{"formula": "cubic Cu₆SnWSe₈", "sg": "F-43m, no. 216", "xc": "r²SCAN", "shear elastic modulus [GPa]": 22, "tensile modulus [GPa]": 58}
{"formula": "monoclinic Be₂GeSiN₄", "sg": "Pc, no. 7", "xc": "r²SCAN", "r2SCAN electronic dielectric constant": 4.58}